When Li3Ba2NbN4 (space group C2/c, #15) is calculated with Boltzmann equation in r2SCAN, the mean width of the phonons, as a share of their frequency, at 300 K by the Boltzmann equation in r2SCAN is 38.97 %.
When GeMoO4 (space group C2/m, #12) (temperature: 300) is calculated with Boltzmann equation in r2SCAN, the mean width of the phonons, as a share of their frequency, at 300 K by the Boltzmann equation in r2SCAN is 0.81 % and the share of the lattice thermal conductivity that is tunnelling between modes at 300 K by the Boltzmann equation in r2SCAN is 1.50 %.
When tetragonal BaCu2S2 is calculated with Boltzmann equation in r2SCAN, the mean width of the phonons, as a share of their frequency, at 300 K by the Boltzmann equation in r2SCAN is 12.89 %.
When Tl3VSe4 (space group I-43m, #217) is calculated with Boltzmann equation in r2SCAN+rVV10, the mean width of the phonons, as a share of their frequency, at 300 K by the Boltzmann equation in r2SCAN is 9.02 %.
We ran Boltzmann equation in r2SCAN on Ca2LaAuF8 (space group I4/mmm, #139) and found that its mean width of the phonons, as a share of their frequency, at 300 K by the Boltzmann equation in r2SCAN is 8.80 %.
When Li2Se2 (space group P-1, #2) is calculated with Boltzmann equation in r2SCAN, the mean width of the phonons, as a share of their frequency, at 300 K by the Boltzmann equation in r2SCAN is 5.12 %.
We ran Boltzmann equation in r2SCAN on CsNO3 (space group Pmmn, #59) and found that its mean width of the phonons, as a share of their frequency, at 300 K by the Boltzmann equation in r2SCAN is 54.22 %.
When ordered InSb0.125As0.875 (space group F-43m, #216) is calculated with Boltzmann equation in r2SCAN, the mean width of the phonons, as a share of their frequency, at 300 K by the Boltzmann equation in r2SCAN is 1.10 %.
We ran Boltzmann equation in r2SCAN on Pm2SiO4Se (space group Pbcm) (temperature: 300) and found that its mean width of the phonons, as a share of their frequency, at 300 K by the Boltzmann equation in r2SCAN is 1.62 % and its share of the lattice thermal conductivity that is tunnelling between modes at 300 K by the Boltzmann equation in r2SCAN is 9.86 %.
When Ag2BiO3 (space group Pnn2) is calculated with Boltzmann equation in r2SCAN, the mean width of the phonons, as a share of their frequency, at 300 K by the Boltzmann equation in r2SCAN is 20.42 %.
We ran Boltzmann equation in r2SCAN on Cu2BeSnTe4 (space group I-42m, #121) (temperature: 300) and found that its mean width of the phonons, as a share of their frequency, at 300 K by the Boltzmann equation in r2SCAN is 1.13 % and its share of the lattice thermal conductivity that is tunnelling between modes at 300 K by the Boltzmann equation in r2SCAN is 0.68 %.
When HfMoN2 (space group P-6m2, #187) (temperature: 300) is calculated with Boltzmann equation in r2SCAN, the mean width of the phonons, as a share of their frequency, at 300 K by the Boltzmann equation in r2SCAN is 0.36 % and the share of the lattice thermal conductivity that is tunnelling between modes at 300 K by the Boltzmann equation in r2SCAN is 0.06 %.
When CaGeTe2 (space group R-3m, #166) (temperature: 300) is calculated with Boltzmann equation in r2SCAN+rVV10, the mean width of the phonons, as a share of their frequency, at 300 K by the Boltzmann equation in r2SCAN is 10.87 %.
When LaInO (space group P4/nmm, #129) (temperature: 300) is calculated with Boltzmann equation in r2SCAN, the mean width of the phonons, as a share of their frequency, at 300 K by the Boltzmann equation in r2SCAN is 6.65 % and the share of the lattice thermal conductivity that is tunnelling between modes at 300 K by the Boltzmann equation in r2SCAN is 4.30 %.
When Na4Zn3S5 (space group Pnma, #62) is calculated with Boltzmann equation in r2SCAN, the mean width of the phonons, as a share of their frequency, at 300 K by the Boltzmann equation in r2SCAN is 3.37 %.
When Y3InTe2 (space group C2/m) (temperature: 300) is calculated with Boltzmann equation in r2SCAN+rVV10, the mean width of the phonons, as a share of their frequency, at 300 K by the Boltzmann equation in r2SCAN is 0.65 %.